Computed values

DFT (r2SCAN) predicts that NbRhSb [F-43m] has an occupied Rh d-band center of -4.21 eV.